DFT results

hexagonal LaY2Si6 in P6/mmm by r2SCAN => average QTAIM atomic volume of La 21.2 Å3, average QTAIM atomic volume of Y 16.0 Å3, average QTAIM atomic volume of Si 21.1 Å3
orthorhombic KCeAuS3 in Cmcm by r2SCAN+rVV10 => ΔHf -1.46 eV atom⁻¹